crystal, space group, case, functional, result, experiment
InAl7As7P, "Cm, #8", external pressure of 6 GPa, HSE, computed smallest direct gap 1.984 eV, -
GaInO3, "P2/m, #10", -, GGA-PBEsol, computed smallest direct gap 0.623 eV, "GaInO3 (β-Ga2O3 type, C2/m): band gap 3.3 eV (approximate)"
SiC, P3m1, -, RS-DDH, computed smallest direct gap 3.978 eV, "SiC (cubic, F-43m): smallest direct gap 6.0 eV (300 K)"
MgZn3STe3, "Amm2, #38", uniaxially strained by -2% along [100], HSE, computed smallest direct gap 1.307 eV; hole effective mass (harmonic mean over directions) 0.315 m_0; elastic strain energy 2.164 meV per atom; tension-positive uniaxial stress -1.204 GPa, -